Within hybrid DFT (HSE06), In substituting for Ge in Cu2GeS3 in Imm2 (1 in 5) is found to have a substitutional energy of -0.33 eV.
A substitutional Ge impurity at the Si site in Sc2Rh5B2Si in P4/mbm (site fraction 1/4) was studied in PET-MAD-S 1.6 (machine-learned potential), where its substitutional energy equals 0.47 eV.
A substitutional Cd impurity at the Pb site in tetragonal PbO (site fraction 1/16) was studied in DFT (r2SCAN) (remark: doubtful: it includes the strain energy of another functional's geometry), where its substitutional energy equals 0.89 eV.
Within DFT-PBEsol, a substitutional In impurity at the Bi site in Bi2O2Te in I4/mmm (site fraction 1/10) is found to have a substitutional energy of 0.06 eV.
Within rev-vdW-DF2, a substitutional Bi impurity at the W site (site 2 of 2) in NbW2MoS8 in Pmm2 (site fraction 1/4) is found to have a substitutional energy of 5.54 eV.
Within hybrid DFT (HSE06), a substitutional Sb impurity at the Sc site in ScZrS in P4/nmm (site fraction 1/8) is found to have a substitutional energy of 1.30 eV.
A substitutional Cd impurity at the Ta site in TaPd2 in Immm (site fraction 1/9) was studied in PET-OMAD-S (machine-learned potential), where its substitutional energy equals 0.99 eV.
Within OFR2, a substitutional Zr impurity at the Ta site in Ta4Mo5 in I4/mmm (site fraction 1/12) (remark: doubtful: it includes the strain energy of another functional's geometry) is found to have a substitutional energy of 0.59 eV.
Within SevenNet-l3i5 (machine-learned potential), a substitutional Sn impurity at the Al site (site 2 of 2) in In4GaAl3P8 in Cm (site fraction 1/6) is found to have a substitutional energy of 1.21 eV.
A substitutional Se impurity at the Sb site (site 1 of 3) in Ga7As4Sb3 in P1 (site fraction 1/6) was studied in hybrid DFT (HSE06) (remark: doubtful), where its substitutional energy equals 0.12 eV.
Within hybrid DFT (HSE06), a substitutional Y impurity at the Ca site in CaAl3Ge in P1 (site fraction 1/5) is found to have a substitutional energy of -0.17 eV.
A substitutional Bi impurity at the Ru site in BaSrRu2O6 in I-42m (site fraction 1/6) was studied in MACE-MPA-0 (machine-learned potential), where its substitutional energy equals -0.26 eV.
Within DFT-PBEsol, Ge substituting for As in In4P3As in Pmm2 (1 in 4) is found to have a substitutional energy of 1.25 eV.
Within r2SCAN+rVV10, a substitutional Mo impurity at the Ge site in Fe13Ge3 in Pm-3m (site fraction 1/6) (remark: doubtful: it includes the strain energy of another functional's geometry) is found to have a substitutional energy of 0.68 eV.
Within hybrid DFT (HSE06), a substitutional Zn impurity at the Cu site in Pt3Cu2Al10 in I4/mmm (site fraction 1/4) is found to have a substitutional energy of 0.53 eV.
Ca substituting for Ba in cubic BaZrO3 in Pm-3m (1 in 7) was studied in DFT-PBEsol, where its substitutional energy equals 0.72 eV.
Within r2SCAN+D3(BJ), P substituting for Se (site 4 of 6) in Pt5Se6Te4 in P3m1 (1 in 18) is found to have a substitutional energy of 0.08 eV.
A substitutional Zn impurity at the Ru site in B2 RuSi (site fraction 1/16) was studied in r2SCAN+SOC (remark: doubtful: it includes the strain energy of another functional's geometry), where its substitutional energy equals 3.45 eV.
A substitutional Sb impurity at the Cd site in CdZnO2 in Cmmm (site fraction 1/8) was studied in hybrid DFT (HSE06) (remark: doubtful: it includes the strain energy of another functional's geometry), where its substitutional energy equals 1.03 eV.
A substitutional Au impurity at the Pt site (11-fold site) in Pt2Ge in P31m (site fraction 1/18) was studied in DFT-PBEsol, where its substitutional energy equals 0.37 eV.
Within LAK, a substitutional Pt impurity at the As site (6-fold site) in alpha-As2Te3 in C2/m (site fraction 1/12) (remark: doubtful: it includes the strain energy of another functional's geometry) is found to have a substitutional energy of -0.66 eV.
A substitutional Pb impurity at the Sn site in SrSn2 in P-3m1 (site fraction 1/18) was studied in vdW-DF3-opt1 (remark: doubtful: it includes the strain energy of another functional's geometry), where its substitutional energy equals 0.28 eV.
Zn substituting for Rh in Ba6RhPd2Au in R3 (1 in 4) was studied in DFT (r2SCAN), where its substitutional energy equals 0.40 eV.
Within hybrid DFT (HSE06), a substitutional Al impurity at the Ga site in Ca2AuGa in Fm-3m (site fraction 1/8) is found to have a substitutional energy of 0.55 eV.